DD-PBE0 predicts that substitutional Cl on the O site in amorphous Ga-Zn-O (Ga:Zn = 2:1) (remark: a learned potential made the glass; not checked against measurements) has a standard deviation σ of the site-resolved reaction energies for filling oxygen vacancies of charge 0 from ½Cl₂ to give defects of charge +1 with the Fermi level at the bottom of the conduction band of 0.37 eV and a standard deviation σ of the site-resolved reaction energies for filling oxygen vacancies of charge +2 from ½Cl₂ to give defects of charge +1 with the Fermi level at the bottom of the conduction band of 0.19 eV.

r2SCAN meta-GGA predicts that substitutional N on the O site in amorphous Ga-Zn-O (Ga:Zn = 5:1) (remark: a learned potential made the glass; not checked against measurements, and a related check on crystals missed; the sites that gave a value needn't be typical) has a standard deviation σ of the site-resolved reaction energies for filling oxygen vacancies of charge +2 from ½N₂ to give defects of charge -1 with the Fermi level at the bottom of the conduction band of 0.68 eV.